We ran r²SCAN on S migration along the fcc Cu Σ11 (113)[11̄0] symmetric tilt GB (remark: this method missed its lab check) and found that its segregation energy, E_seg, with respect to the most stable bulk site in Cu (negative for attraction) is -0.37 eV.